According to r2SCAN, AuSn2Bi2 (space group C222) (on the lattice of AuSn2Sb2) has an average nearest-neighbor distance of 2.911 Å and a mean distance d_avg of the 4 nearest atoms from the Bi site of 3.029 Å. According to PBE, yttrium(III) oxide (Y2O3) (space group No. 167) (in the In2O3 lattice) has an average nearest-neighbor distance of 2.160 Å and a mean distance d_avg of the 6 nearest atoms from the Y site of 2.226 Å. At the PBEsol level, Al2Au2Pr (space group No. 129) ((110)-plane biaxial strain: +1.5%, cell clamped out of plane) shows an average nearest-neighbor distance of 2.711 Å, a minimum distance from Au to its nearest neighbors of 2.516 Å and a distance from Au to its farthest first-shell neighbor of 2.598 Å. According to PBE, Au2PTe3I2 (space group Pm) (+2% biaxial strain in the (001) plane, other dimensions held) has an average nearest-neighbor distance of 2.834 Å, a minimum distance from Te to its nearest neighbors of 2.543 Å and a distance from Te to its farthest first-shell neighbor of 2.840 Å. According to r2SCAN, Hf2SrBaO6 (space group No. 123) ([001]–[110] shear strain: +2.25%) has an average nearest-neighbor distance of 2.226 Å, a minimum distance from O to its nearest neighbors of 2.040 Å and a distance from O to its farthest first-shell neighbor of 2.095 Å. At the PBE level, In8As5Sb3 (space group No. 6) ((100)-plane biaxial strain: +3%, cell clamped out of plane) shows an average nearest-neighbor distance of 2.758 Å, a minimum distance from In to its nearest neighbors of 2.701 Å and a distance from In to its farthest first-shell neighbor of 2.926 Å. At the PBEsol level, In2Na2GeS6 (space group No. 9) (uniaxial ε_[001] = +1.6%, ε_⊥ = 0) shows an average nearest-neighbor distance of 2.411 Å, a minimum distance from Ge to its nearest neighbors of 2.219 Å and a distance from Ge to its farthest first-shell neighbor of 2.244 Å. According to PBE, a freestanding sheet of PtSnSe4 (both in-plane lattice constants changed by +3%) has an average nearest-neighbor distance of 2.593 Å, a z_max − z_min of the atomic positions of 2.921 Å, a minimum distance from Se to its nearest neighbors of 2.551 Å and a distance from Se to its farthest first-shell neighbor of 2.773 Å. According to PBE, Nb5Ta3N8 (space group No. 44) (uniaxial ε_[001] = +2.4%, ε_⊥ = 0) has an average nearest-neighbor distance of 2.219 Å, a minimum distance from Nb to its nearest neighbors of 2.226 Å and a distance from Nb to its farthest first-shell neighbor of 2.269 Å. At the r2SCAN level, SnSi3 (space group No. 156) (in the GeSi3 lattice) shows an average nearest-neighbor distance of 2.344 Å and a mean distance d_avg of the 4 nearest atoms from the Sn site of 2.448 Å. At the PBE level, Ta3SbO10 (space group No. 6) (uniaxial ε_[010] = +2.25%, ε_⊥ = 0) shows an average nearest-neighbor distance of 1.958 Å, a minimum distance from Sb to its nearest neighbors of 1.949 Å and a distance from Sb to its farthest first-shell neighbor of 2.161 Å. According to PBEsol, LaH2F (space group No. 191) (uniaxial ε_[11-20] = +2%, ε_⊥ = 0) has an average nearest-neighbor distance of 2.336 Å, a minimum distance from La to its nearest neighbors of 2.305 Å and a distance from La to its farthest first-shell neighbor of 2.420 Å.